DFT results

| Compound | Symmetry | System | Theory | Remark | Result |
|---|---|---|---|---|---|
| IrBiS | P213 | - | PET-MAD-S 1.6 (machine-learned potential) | - | lattice thermal conductivity at 300 K, averaged over x, y and z 23.14 W/m-K; isotopically pure lattice thermal conductivity κ_pure at 300 K, averaged over x, y and z 23.26 W/m-K |
| Cd3Be3S5Se | P3m1 | - | r²SCAN | - | lowest Γ-point phonon frequency excluding acoustic modes (imaginary reported as negative) 24.44 cm-1; lattice thermal conductivity at 300 K, averaged over x, y and z 3.770 W/m-K; basal-plane (⊥ c) lattice thermal conductivity at T = 300 K 4.817 W/m-K; isotopically pure lattice thermal conductivity κ_pure at 300 K, averaged over x, y and z 3.864 W/m-K |
| AlNi4CuP | P4/mmm | - | r²SCAN | - | mass per unit volume 7.405 g/cm³; mean nearest-neighbour (NN) spacing 2.311 Å; unit-cell parameter a 3.605 Å; lattice parameter c 6.149 Å; ⟨dNN⟩ (Cu site, 12-fold coordination) 2.534 Å |
| strontium hexafluorosilicate (SrSiF6) | Fm-3m | - | PBEsol | without LO-TO splitting | highest Γ-point phonon frequency 708 cm-1 |
| TaBi2NaO6 | R3 | (10-10) plane strained biaxially by -1.5% | AM05 | - | total energy per atom referenced to zero strain 2.019 meV atom⁻¹; average in-plane stress (tensile positive) -1.523 GPa |
| L12 Fe3Pt | Pm-3m | -3% biaxial strain in the (111) plane | r²SCAN | without LO-TO splitting | highest Γ-point phonon frequency 300 cm-1 |
| GaZn2Ti3 | P-3m1 | keeping the Sc3Zn2Ga lattice | LDA (VWN) | - | density of states within about 0.2 eV of the Fermi energy 1.144 states/eV per atom |
| AgLa2C | R-3m | - | r²SCAN+SOC | - | density of states within about 0.2 eV of the Fermi energy 0.761 states/eV per atom; mean Fermi velocity ⟨vF⟩ 3.051 10⁵ m/s |
| AgSe | C2/m | - | LDA | doubtful: it relaxed to a cell whose proportions differ from the given one's by over 8% | density of states within about 0.4 eV of the Fermi energy 0.481 states/eV per atom |
| InHf3B | Pm-3m | - | PET-MAD-S 1.6 (machine-learned potential) | - | average volume per atom 19.3 Å³/atom |
| Mg2AgGaTe4 | I-42m | - | LDA | - | C13 38.90 GPa; C33 57.65 GPa; C44 18.83 GPa; Poisson's ratio νH in the Hill approximation 0.354; vL (polycrystal) 3.613 km/s; shear sound speed (polycrystalline) 1.715 km/s |
| Nb2GaAl3 | R-3m | - | MACE-MPA-0 (machine-learned potential) | - | average volume per atom 16.0 Å³/atom |
| chalcostibite copper antimony disulfide | - | (001) plane strained biaxially by -1.6% | r²SCAN | - | total energy per atom referenced to zero strain 3.670 meV atom⁻¹; average in-plane stress (tensile positive) -1.789 GPa |
| potassium metaborate (KBO2) | I-42d | - | rSCAN | - | hole effective mass mh* harmonically averaged over directions 1.490 m_e |
| ordered SnS0.25Te0.75 | R-3m | +1% strain applied along the [11-20] axis | PBEsol | - | average volume per atom 29.1 Å³/atom |
| SnSiGe2 | P-4m2 | -2.25% biaxial strain in the (001) plane | r²SCAN | - | unit-cell parameter a 4.018 Å; lattice parameter c 5.955 Å; mass per unit volume 5.043 g/cm³; mean nearest-neighbour (NN) spacing 2.460 Å; shortest Si–neighbor distance in the first coordination shell 2.417 Å; first-shell Si bond distance (max.) 2.417 Å |
| PbCa3Sr3S8 | R-3m | - | r²SCAN+rVV10 | - | CBM effective mass 0.28 m_e |
| yavapaiite-type HfBaP2O8 | - | - | LDA | - | calculated Eg 4.80 eV |
| ZrSi2C3 | Imm2 | +3% strain applied along the [010] axis | r²SCAN | - | total energy per atom referenced to zero strain 6.869 meV atom⁻¹; σ_uniaxial (tensile > 0) 5.996 GPa |
| Mg2SbN3 | Cmc21 | keeping the Mg2AsN3 lattice | r²SCAN+SOC | - | calculated Eg 2.38 eV |
| Al3NiW2 | R-3m | - | rev-vdW-DF2 | - | lowest Γ-point phonon frequency excluding acoustic modes (imaginary reported as negative) 115.2 cm-1 |
| AuRb2Cl | P4/mmm | - | r²SCAN | doubtful | CBM effective mass 0.42 m_e |
| Ir5Ni | P4/mmm | +1% biaxial strain in the (110) plane | BEEF-vdW | - | calculated Eg 0.00 eV |
| ordered CoIrSb2Te0.5Se1.5 | P1 | - | r²SCAN | - | highest zone-center phonon frequency of the computed cell 276.1 cm-1; energy of mixing ΔE_mix (reference states: Ir4Sb4TeSe3 and Co4Sb4TeSe3, both in space group R3) 3.466 meV atom⁻¹ |
| LiTa2 | P21/m | 10 GPa | MS-PBEl | doubtful: the cell isn't fully relaxed | average volume per atom 15.8 Å³/atom |
| ordered Ba0.5Sr1.5MgP2 | Cm | - | r²SCAN | - | ε(0) 14.5 |
| ordered Cs0.5K0.25Rb0.25CaSb | I4mm | - | PET-OMat-S (machine-learned potential) | - | average volume per atom 42.5 Å³/atom |
| Sr2SbH | P4/nmm | - | PET-MAD-S 1.6 (machine-learned potential) | - | C44 13.59 GPa; Poisson's ratio νH in the Hill approximation 0.245; vL (polycrystal) 3.794 km/s; shear sound speed (polycrystalline) 2.206 km/s; θD^el 242.4 K |
| CdZn2TeO6 | R3 | - | PBEsol | - | ΔHf -1.26 eV/atom |
| AlAg2Y3 | P4/mmm | - | r²SCAN | - | ΔHf -0.39 eV/atom |
| K4CdP2 | R-3m | - | evGW0@r²SCAN | - | calculated direct band gap 2.210 eV |
| RbKCdO2 | I4mm | - | PET-MAD-S 1.6 (machine-learned potential) | - | C44 7.91 GPa; Poisson's ratio νH in the Hill approximation 0.318; vL (polycrystal) 3.533 km/s; shear sound speed (polycrystalline) 1.826 km/s; θD^el 215.2 K |